r2SCAN run on MgYCu2 [Fm-3m], (110) surface, 9.3 Å film finished: surface energy = 1.13 J/m2